1. MgBeSe<sub>2</sub> (#122), (102) surface plane: r2SCAN surface energy 0.50 J/m²
2. AgGaTe2 (I-42d), (110) surface: r2SCAN surface energy 0.28 J/m²
3. MgZnS2 (P-4m2), (001) surface: r2SCAN surface energy 0.73 J/m²
4. Sr<sub>4</sub>PbO<sub>6</sub> (#167), (10-11) surface plane: r2SCAN surface energy 0.95 J/m²
5. Y<sub>3</sub>Ni<sub>3</sub>Ga<sub>8</sub> (#8), (001) surface plane, spin polarization neglected: r2SCAN surface energy 1.22 J/m²
6. GdZnSn (P63/mmc), (10-12) surface: r2SCAN surface energy 1.21 J/m²
7. ScGeTe4 (C2/m), (130) surface: r2SCAN surface energy 0.23 J/m²
8. Hf<sub>5</sub>Ge<sub>3</sub> (#193), (10-10) surface plane: PBEsol surface energy 2.02 J/m²